DFT results

* [Mo(NH3)(OH)(H2O)4]²⁺ complex in water, octahedral, quartet: B3LYP-D4/C-PCM with 12 explicit outer waters avg. d(Mo–NH3) 2.194 angstrom, average Mo–O distance to the hydroxo ligands 2.056 angstrom, average Mo–OH₂ bond length 2.172 angstrom, number of solute–outer water hydrogen bonds with the solute as donor 10, count of accepted hydrogen bonds from outer-sphere water 4